Calculations on Cs₂NaP₇ (Cm, monoclinic) with HSEsol yield a volume of 29.0 Å³/atom.
Calculations on Br₄I₂Rb₂V (Fmmm, orthorhombic) with r2SCAN+rVV10 yield a density of 4.35 g/cm³, an energy above competing phases of 53 meV/atom and a cohesive energy of 3.04 eV/atom.